| crystal | symmetry | system | theory | remark | result |
|---|---|---|---|---|---|
| O incorporated interstitially just under the mixed Si–Ti termination of TiSi(210) | - | axes b < c < a, 1.0 O atoms/nm², most stable site up to 2.15 Å deep | rev-vdW-DF2 | a host atom moved far off its site | O vib. freq. (fixed host, min. of 3 modes) 258 cm-1; O local vibrational mode (LVM) frequency, middle of three, host frozen 515 cm-1; frequency ν of the stiffest of the three localized O modes with the host held fixed 553 cm-1 |
| a-GaZnO (Ga:Zn = 5:1) | - | Ga atom (bonded to 5 O at 1.88 to 2.02 Å) (the higher in coupling of 2 such), no defects, quench #8 | r²SCAN with semicore states | such values missed their lab check; a learned potential made the glass | ⁷¹Ga quadrupole coupling constant (C_Q) 29.9 MHz |
| vacancy on the Si site near the SiO2-on-4H-SiC(11-20) interface | - | 2.3 Å into the 4H-SiC from interface 1, at a site bonded to 4 C, Fermi level at the VBM of 4H-SiC, against Si | HISS | one site in one model; the defect moves or rebonds away from this site; a broken-symmetry spin state; not checked against measurements | defect formation energy in charge state 0 7.09 eV |
| Si3N4 on Si(111) | - | interstitial H (charge +1; 3.3 Å into the amorphous Si3N4 from the interface; nearest its centre are H at 0.0 Å, N at 1.0 Å and H at 1.6 Å) in a stack | PBEsol on HSE06 geometries | atoms' shifts narrowly missed their lab check; one small model of the interface | defect-induced N 1s BE shift without final-state effects (one atom 2.8 Å from the defect center, lower signed value of the 2 site types there) 0.54 eV; initial-state ΔBE(N 1s) due to the defect (single atom, higher ΔBE of 2 site types 2.8 Å from defect center) 0.67 eV; initial-state Si 2p binding energy shift due to the defect, for a single atom 2.8 Å from the defect centre 0.44 eV; defect-induced N 1s BE shift without final-state effects (one atom 2.9 Å from the defect center, lower signed value of the 2 site types there) 0.37 eV; initial-state ΔBE(N 1s) due to the defect (single atom, higher ΔBE of 2 site types 2.9 Å from defect center) 0.60 eV; initial-state Si 2p binding energy shift due to the defect, for a single atom 3.0 Å from the defect centre 0.45 eV |
| a-InZnO (In:Zn = 2:1) | - | Zn atom (with a share of the trapped electrons; neighbours O at 1.95, 1.99 and 2.13 Å; nearest metal In at 2.60 Å; 3.48 Å from the defect) at interstitial H (charge -1; as a hydroxyl; nearest metals Zn at 2.4 Å, In at 2.8 Å, In at 2.9 Å, In at 3.0 Å and In at 3.1 Å) | HSE06 on r²SCAN geometries | such values missed their lab check; a learned potential made the glass; metals trap two of the electrons, and in HSE06 such forms are almost never as stable as charge +1 | C_Q (e²qQ/h) of ⁶⁷Zn 29.4 MHz; asymmetry η_Q of the quadrupole coupling tensor 0.50 |
| alpha-quartz GeO2 | P3121 | vacancy of Ge next to a vacancy of O, charge +1, spin 1/2, about C1 symmetry, nucleus: Ge with 4 O at 1.74 to 1.75 Å, 4.42 Å from the atom with the most spin | PBEsol on HSE06 geometries | the isotropic part lacks core polarization | isotropic ⁷³Ge hyperfine constant 1.39 MHz; ⁷³Ge anisotropic hf coupling A_aniso (A∥ = A_iso + 2A_aniso) 0.00 MHz |
| a rearranged form of fluorinated hexagonal La2O3(0001), with F, after replacing 1.7 O per nm² by 2 F each | - | 1.20 nm² cell | HSE06//r²SCAN+rVV10 | - | valence band maximum of the slab's upper half relative to vacuum -7.30 eV; LUMO level of the upper half of the slab relative to vacuum -1.00 eV |
| an extra Ge atom in amorphous Si2N2O | - | mean over cells' lowest sites | r²SCAN | not checked against measurements; a learned potential made the glass; the guest binds to a flaw of the glass in some cells | trap level E_t − E_v (+2/0) 1.00 eV |